Simulation summary

With r2SCAN, we obtain for gamma′-Ni3Al (space group Pm-3m) (+1% uniaxial strain along [001]) a magnetic moment of 0.22 μB/atom. In the lab, unstrained Ni3Al (Pm-3m) shows a saturation moment per atom of 0.0563 μB (magnetization measurement).

Calculations on Zr₂AuZn (space group No. 139) with PBEsol (remark: doubtful) yield a direction-averaged ωp of 6.026 eV and a basal-plane Drude plasma energy ħω_p of 6.473 eV.

With HSE06, we obtain for AgCuGa₂ (space group No. 139) a N(E) within ~0.2 eV of EF of 0.270 states/eV per atom and a Fermi-surface average of vF of 12.54 10⁵ m/s.

With r2SCAN, we obtain for Au2Ag8InSb (space group C2/m) (at 10 GPa) a lowest ω_opt(Γ) (< 0 if imaginary) of 61.02 cm⁻¹.

With PBEsol, we obtain for Sc₅C₃N (space group No. 186) a formation enthalpy of -0.66 eV per atom.

With BEEF-vdW, we obtain for LaTaNbRu₃ (space group No. 139) a V/N of 18.3 A^3/atom.

With WC, we obtain for CdGaAsSe (space group R3m) (remark: doubtful: the gap is so narrow that the bands may be crossed or inverted) a calculated smallest valence-to-conduction band gap at the same k-point of 0.097 eV.

With HSE06, we obtain for full-Heusler HfPd₂Sn ((001) in-plane biaxial strain of -1.6%) a lowest ω_opt(Γ) (< 0 if imaginary) of 94.88 cm⁻¹.

With HSE06, we obtain for Ba₂ZnO₂Br₂ (space group No. 12) a crystal density of 4.986 g/cm³, a mean nearest-neighbour distance of 2.456 Å, a lattice parameter a of 11.84 Å, a cell parameter along the b axis of 4.253 Å, a cell length c of 8.243 Å and an angle β between the conventional lattice vectors a and c of 121.4 °.

With HSE06, we obtain for B1 scandium nitride (uniaxially strained by +4.5% along [111]) a calculated band-gap energy of 0.83 eV. When unstrained ScN (Fm-3m) is measured, the band gap is 0.9 eV.

With HSE06, we obtain for FeRuB₂ (space group No. 44) a V/N of 9.2 A^3/atom.

With MACE-MPA-0 (machine-learned potential), we obtain for Ba₂GaO₃Cl (space group No. 129) a lowest ω_opt(Γ) (< 0 if imaginary) of 42.28 cm⁻¹.

With r2SCAN+rVV10, we obtain for Ga5AlP5As (space group P3m1) a V/N of 20.5 A^3/atom.

Calculations on Zn₆Te₅O (space group No. 6) with PBEsol+D3(BJ) (remark: doubtful: it includes the strain energy of another functional's geometry) yield a formation enthalpy of -0.35 eV per atom.

Calculations on CdMg3ZnS2Te3 (space group Cm) (-2.4% biaxial strain in the (001) plane) with PBEsol+D3 yield an E_strain of 5.417 meV/atom and a half-trace of the in-plane stress tensor (compression negative) of -1.330 GPa.

Calculations on ordered Mg₀.₈₇₅Hg₀.₁₂₅O (space group No. 47) with r2SCAN yield a V/N of 10.0 A^3/atom.